[r2SCAN on r2SCAN+rVV10 geometries] a-SiO_x with x = 1.5 (simulation cell: Si44O66), one He atom, at one cell's bottleneck, in a ring of 7 Si and 6 O atoms, centred 2.16 Å from the nearest atom of the undisturbed glass, closest contact He to O 2.34 Å (remark: not checked against measurements; the glass is a bond-switching model): gas permeation barrier, taken as the maximum insertion energy along the easiest path through the glass with respect to the free gas = 0.35 eV, diffusion energy barrier ΔE_diff (top of the easiest pathway through the glass, with the lowest-energy site as zero) = 0.36 eV
[rev-vdW-DF2 on r2SCAN+rVV10 geometries] amorphous Zr2Al2O7, one H2 molecule, at one cell's bottleneck, centred 1.3 Å from the nearest atom of the undisturbed glass, closest contact H to O 1.61 Å (remark: not checked against measurements; a learned potential made the glass; bonds of the glass change; for the intact gas, which may also react with the glass; the gas reacts beyond the saddle): gas permeation barrier, taken as the maximum insertion energy along the easiest path through the glass with respect to the free gas = 2.40 eV, diffusion energy barrier ΔE_diff (top of the easiest pathway through the glass, with the lowest-energy site as zero) = 1.73 eV
[PBE0-D3(BJ) on r2SCAN+rVV10 geometries] a-SiO_x with x = 1.75 (simulation cell: Si40O70), one He atom, at one cell's bottleneck, in a ring of 8 Si and 7 O atoms, centred 2.25 Å from the nearest atom of the undisturbed glass, closest contact He to O 2.35 Å (remark: not checked against measurements; the glass is a bond-switching model): gas permeation barrier, taken as the maximum insertion energy along the easiest path through the glass with respect to the free gas = 0.22 eV, diffusion energy barrier ΔE_diff (top of the easiest pathway through the glass, with the lowest-energy site as zero) = 0.26 eV
[r2SCAN on r2SCAN+rVV10 geometries] non-crystalline GeO2, one Ar atom, at one cell's bottleneck, in a ring of 7 Ge and 7 O atoms, centred 2.11 Å from the nearest atom of the undisturbed glass, closest contact Ar to O 2.73 Å (remark: not checked against measurements; a learned potential made the glass): gas permeation barrier, taken as the maximum insertion energy along the easiest path through the glass with respect to the free gas = 0.98 eV, diffusion energy barrier ΔE_diff (top of the easiest pathway through the glass, with the lowest-energy site as zero) = 1.00 eV